Simulation summary

CsVAs2S7 (space group C2, No. 5); HSE06; calculated band gap: 2.32 eV
Sr2MgPd4Sb3 (space group P-4m2, No. 115), neutral V_Sb center (4-fold site), supercell size: 30 atoms, reference: pure elements; HSE06 (remark: doubtful: it includes the strain energy of another functional's geometry); formation energy: 3.88 eV